- intermediate in the gas-phase ligand metathesis NbBr5 + AlH3 → NbHBr4 + AlH2Br, singlet, with both the old and the new bonds: r2SCAN-D4//ωB97X-D3(BJ) (remark: not checked against measurements) enthalpy change from the free reactants at 298 K -128.8 kJ/mol
- prereaction complex for the ligand exchange SiHCl3(g) + Al(C2H5)3(g) → SiCl3CH2CH3(g) + AlH(C2H5)2(g), singlet: PW6B95-D3(BJ)//ωB97X-D3(BJ) (remark: not checked against measurements) enthalpy change from the free reactants at 298 K -27.4 kJ/mol
- reactant complex of the gas-phase oxidative addition Ru(PhEt) + CH3CH2I → Ru(C2H5)(PhEt)I, triplet; PhEt: ethylbenzene: PBE0-D3(BJ)//ωB97X-D3(BJ) (ωB97X-V for some structures) (remark: not checked against measurements) enthalpy change from the free reactants at 298 K -98.1 kJ/mol
- reactant complex of the gas-phase reaction Si(CH3)2(N(CH3)2)2 + HOSiH2OSiH2OH → Si(CH3)2(N(CH3)2)(OSiH2OSiH2OH) + HN(CH3)2, singlet; path: proton relay through the neighboring OH; second reactant: a molecular model of a pair of neighbouring silanols; surface modeled: silica: PW6B95-D3(BJ)//ωB97X-D3(BJ) (remark: not checked against measurements) enthalpy change from the free reactants at 298 K -52.6 kJ/mol
- intermediate of the gas-phase ligand exchange Ir(acac)(CO)2 + SiH(CH3)3 → IrH(CO)2 + Si(CH3)3(OC(CH3)(CHC(CH3)(O))), singlet, whose only reacting bonds are the old Ir-O and the new Ir-H; acac: acetylacetonate: PBE0-D3(BJ)//ωB97X-D3(BJ) (remark: not checked against measurements) enthalpy change from the free reactants at 298 K -32.7 kJ/mol
- the product complex of the gas-phase abstraction MoI4 + H → MoI3 + HI, quartet: PW6B95-D3(BJ)//ωB97X-D3(BJ) (remark: not checked against measurements) enthalpy change from the free reactants at 298 K -92.3 kJ/mol
- prereaction complex for the ligand exchange RhCl(CO)2(g) + Si2H6(g) → RhH(CO)2(g) + SiH3SiH2Cl(g), singlet: ωB97M-V//ωB97X-D3(BJ) (remark: not checked against measurements) enthalpy change from the free reactants at 298 K -96.1 kJ/mol
- intermediate complex in the gas-phase oxidative addition reaction of RhCl3 with H2 yielding RhH2Cl3, singlet, with both the old and the new bonds: PBE0-D3(BJ)//ωB97X-D3(BJ) (remark: not checked against measurements; a ground state's spin is unsure) enthalpy change from the free reactants at 298 K -31.8 kJ/mol